{"formula": "HfSnGeSi3N8", "sg": "Pm", "xc": "vdW-DF", "remark": "doubtful: it includes the strain energy of another functional's geometry", "ΔH_mix relative to Sn2GeSi3N8 (Pm) and Hf2GeSi3N8 (Pm) [meV atom⁻¹]": -2.791}